Calculated properties

r²SCAN+rVV10 gives LiBiWO6 [P312] a formation enthalpy of -1.75 eV atom⁻¹.
r2SCAN gives Sc2Ni2B8H [Amm2] (no spin) a density ρ of 4.58 g cm⁻³, an atomisation energy per atom of 5.77 eV atom⁻¹ and a DOS at the Fermi level of 0.366 per eV per atom.